Calculated properties

At the r2SCAN+SOC level, Ca4Ag3AuPb8 (I-42m) (remark: doubtful: it includes the strain energy of another functional's geometry) shows an E_mix (ref. CaAgPb2 and CaAuPb2, both P4/nmm) of -2.450 meV/atom.